Calculated properties

strontium oxyorthosilicate (Sr3SiO5) (space group P4/ncc) by r²SCAN → mean Sr Bader volume 16.5 Å³, mean Si Bader volume 2.8 Å³, mean O Bader volume 15.7 Å³
PdPtAl3 (space group P3m1) by r²SCAN → mean Pd Bader volume 27.1 Å³, mean Pt Bader volume 32.1 Å³, mean Al Bader volume 6.8 Å³